First-principles data

Within MACE-MPA-0 (machine-learned potential), Co₂Ag₂GaSb [P6̄m2] (remark: without LO-TO splitting) is found to have a top zone-centre optical mode of 203 cm⁻¹.

Within HSE06, Fe₃Ir₂PdNi₆ [Pmm2] (-2.4% (001) biaxial strain) is found to have a total magnetic moment per atom of 1.38 μ_B/atom.

Pb₂TaO₄ [I4/mmm] was studied in LDA, where its density of states N(E) averaged over approximately E_F ± 0.2 eV equals 0.386 states/eV per atom.

Within HSE06, V₆SnSb [Pm3̄] is found to have a bulk elastic modulus of 193 GPa.

Measurements on unstrained FeWO4 (ferberite, P2/c) find a refractive index of 2.4 (at 671 nm). wolframite-type iron tungstate (+2.25% (001) biaxial strain) was studied in r2SCAN, where its real part of the complex refractive index at 589 nm equals 2.212 and its real part of the complex refractive index at 193 nm equals 1.782.

Within PBEsol, NdNi4Cu [Cmmm] (-0.75% biaxial strain in the (001) plane) is found to have a strain perpendicular to the (001) plane of 0.448 %.

Within evGW0@r²SCAN, ordered Hg₀.₂Zn₀.₈S₀.₂Se₀.₈ [I4̄m2] is found to have a computed band gap of 1.82 eV.

C₇H₈As₂O₂ [Cc] was studied in r²SCAN+rVV10, where its electron effective mass m* equals 0.76 m_0.

Within MACE-MPA-0 (machine-learned potential), Sr6Ga2O [Fm-3m] is found to have a wavenumber of the lowest-lying optical phonon at the Brillouin zone centre (negative if imaginary) of -52.18 cm⁻¹.

Ti₃Co₂NiSi₃ [P3m1] was studied in r2SCAN, where its heat of formation equals -0.46 eV/atom.

IrAgCu₂ [P2/m] was studied in MACE-MPA-0 (machine-learned potential), where its wavenumber of the lowest-lying optical phonon at the Brillouin zone centre (negative if imaginary) equals 55.77 cm⁻¹.

Within DD-r²SCANH, CHN₅O₃ [Cc] (uniaxial strain ∥ [001]: -2.4%, transverse dimensions constant) is found to have a computed band gap of 6.96 eV.

Within PBEsol, PtRh₄ [I4/m] is found to have an elastic stiffness coefficient c33 of 457.0 GPa, an elastic stiffness coefficient c44 of 194.0 GPa, a Poisson's ratio ν_H in the Hill approximation of 0.270, an isotropic aggregate V_P of 5.908 km/s, a polycrystalline shear wave velocity of 3.318 km/s and a Θ_D (elastic) of 458.3 K.

CrInTe₄ [P2/m] (uniaxial strain ∥ [010]: -4.5%, transverse dimensions constant) was studied in M06-SX, where its total magnetic moment per atom equals 0.00 μ_B/atom.

Within SCAN, Ti₃TaMg₂C₂ [P3m1] is found to have a computed band gap of 0.00 eV.

In experiments on Xe (solid, Fm-3m) at ambient pressure, the refractive index is 1.443 (at 546.1 nm, solid at the triple point). Within HSE06+BSE, xenon (Xe) [P6₃/mmc] (4 GPa) is found to have a BSE refractive index at 589 nm of 1.883.